Computed values

According to RPBE ΔSCF on r2SCAN+rVV10 geometries, a surface Ir atom (bonded to 9 Ir, and to 2 C and Ir of the adsorbate; 0.3 Å above the adsorbate-free surface's top heavy atom) beside intact adsorbed (1,3-cyclohexadiene)(methylcyclopentadienyl)iridium on bare Ir(111) (coverage 0.98 per nm²) (remark: its lab check passed, but had no case like this; partly dissociated, with a bond stretched by over 18%) has a binding energy of the Ir 4f7/2 photoemission line (zero at the Fermi level, calibrated using one measured line) of 60.60 eV and a ΔEB(Ir 4f7/2) relative to the substrate line of -0.21 eV.